Calculated properties

At the HISS level, H_i in the interfacial region of SiO2 on Si(001) (0.5 Å into the Si from interface 1, bonded to 2 Si at charge +1, bonded to 1 Si at charge -1, Fermi level at the VBM of Si, against H2 molecules) (remark: one site in one model; its depth differs with its charge; not checked against measurements) shows a formation energy for a defect charge of +1 of 0.38 eV and a formation energy for a defect charge of -1 of 2.54 eV.

At the HSE06 ΔSCF on r2SCAN geometries level, an O atom (neighbours Ga at 1.83 Å (which has 4 O), Zn at 1.88 Å (4 O), Zn at 1.92 Å (4 O); 3.75 Å from the defect) at an O vacancy (charge +2; the missing O was bonded to 1 Ga and 2 Zn; nearest metals Zn at 2.4 Å, Ga at 2.4 Å, Zn at 3.0 Å, Zn at 3.2 Å and Zn at 3.5 Å) in amorphous Ga-Zn mixed oxide with a molar Ga-to-Zn ratio of 1:2 (remark: not checked against measurements; a learned potential made the glass; without the cell's charged background, about 0.2 eV higher per unit of positive charge) shows an O 1s core-level shift (CLS) from the mean O binding energy in the pristine film of -0.52 eV.

At the HSE06 ΔSCF on r2SCAN+rVV10 geometries level, a Nb atom (bonded to 5 Cl, and to 3 O of the surface) of intact adsorbed NbCl5 on bare α-Al2O3(0001) (coverage 0.73 per nm²) (remark: its lab check passed, but had no case like this; its calibration, in a metal, may not carry over; at best metastable, as a reacted form is lower; less sure, as electrons probably drifted into a level that the hole pulls down; less sure for a transition metal in a compound) shows a Nb 3d5/2 BE (vs. E_vac of the adsorbate-free surface, one-point calibration to experiment) of 213.20 eV.

At the ωB97X-D3(BJ) level, the gas-phase reaction MoH2Cp2 + Si(OCH3)(OSiH3)3 → MoH2(CH3O)Cp + Si(OSiH3)3(cyclo[CHCHCHCHCH]) (second reactant: a molecular model of a methoxy group; surface modeled: silica) shows an entropy change from separated reactants to the transition state on the singlet potential energy surface at 298 K and 1 bar of -251.9 J/(mol K) and a change in zero-point energy on going from the free reactants to the singlet transition state of 6.1 kJ/mol.